Computed values

La2O2Te [I4/mmm], +0.75% uniaxial strain along [110] | DFT-r2SCAN | total energy per atom referenced to zero strain 0.455 meV atom⁻¹ | σ (uniaxial, tension positive) 0.948 GPa
orthorhombic vanadia [Pmmn, #59], (100)-plane biaxial strain: +3%, cell clamped out of plane | r2SCANh | calculated VBM–CBM gap 3.2 eV [experiment: unstrained V2O5 (Pmmn): band gap = 2.17 eV]
Ba2Zn2SiIn [P-6m2, #187] | DFT-PBEsol | bulk modulus B 40 GPa
IrMn2B2 [Cmmm, #65] | DFT-HSE06 | N(E) within ~0.2 eV of EF 0.218 states/eV per atom | spin polarization near EF 43.62 % | largest atomic spin magnetic moment 3.741 μ_B